Task: estimate the LDA result for an atomically thin sheet of GeBi2S2Te2 [R3m, no. 160] (1 layer).
Answer: cleavage energy 0.4 J/m2

Task: estimate the r²SCAN+SOC result for Sn2GeSi [I2_12_12_1, no. 24] (remark: doubtful: it includes the strain energy of another functional's geometry).
Answer: formation energy 0.1 eV/atom

Q: What does LDA give for PtAuAg2 [C2/m] (remark: doubtful: it includes the strain energy of another functional's geometry)?
A: The formation energy is 0.0 eV/atom.

Q: What does r²SCAN give for the point defect Re(Mo) (site 1 of 2) in TaW4Mo3 [Pmmm, no. 47] (1 in 12)?
A: The density of states within about 0.4 eV of the Fermi level is 0.425 states/eV per atom.

Task: estimate the TM result for TiPo(11-20) [P6_3/mmc, no. 194] (3.7 Å film).
Answer: work function 3.8 eV

Task: estimate the r²SCAN+D3(BJ)-ATM result for Cs2TlRuF6 [Fm-3m, no. 225].
Answer: magnetic moment 0.1 μB/atom

Q: What does r²SCAN give for the point defect Ga(Al) in Rb6AlSb3 [P2_1/m, no. 11] (1 in 4)?
A: The lattice constant a is 10.71 Å, the lattice constant b is 6.260 Å, the lattice constant c is 12.43 Å, the mean distance from the doped site to its 3 nearest neighbours is 2.636 Å and the change in volume per atom is -0.087 %.

Q: What does HSE give for the neutral point defect v(Mo) (site 2 of 2) in ZrMoN2 [R-3, no. 148] (48-atom cell) (remark: doubtful: a reported test of magnetic order or of stability may not show what is said of it)?
A: The density of states within about 0.4 eV of the Fermi level is 0.237 states/eV per atom.

Task: estimate the HSE result for Br substituting for I in AuI [Fddd] (1 in 16) (remark: doubtful: it includes the strain energy of another functional's geometry).
Answer: substitution energy -0.1 eV

Q: What does HSE give for NiSbTe [P2_13, no. 198] (remark: doubtful: it includes the strain energy of another functional's geometry)?
A: The formation energy is -0.3 eV/atom.

Task: estimate the GGA-PBEsol result for the point defect Tl(Hg) in Ag2HgSnS2Te2 [C2, no. 5] (1 in 4).
Answer: substitution energy 0.3 eV

Q: What does r²SCAN+D3(BJ) give for Pd5SnSe2 [I4/mmm, no. 139]?
A: The formation energy is -0.4 eV/atom.